First-principles data

According to r²SCAN+rVV10, a surface Ru atom (bonded to 9 Ru, and to Cl and Mo of the adsorbate; 0.1 Å above the adsorbate-free surface's top heavy atom; one of 2 alike) beside the adsorbed product of the step MoCl3* → MoCl2* + Cl* (earlier: MoCl5 dissociates at its bond to Cl, then the fragment gives Cl to the face) on clean Ru(0001) (adsorbed at a surface density of 0.99 × 10¹⁴ per cm²) (remark: the product may have lower forms) has a length of the shortest ruthenium–ruthenium bond of 2.59 Å, a longest Ru–Ru bond length of 2.83 Å, a bond length between surface Ru and adsorbate Cl of 2.50 Å and a bond length between surface Ru and adsorbate Mo of 2.91 Å.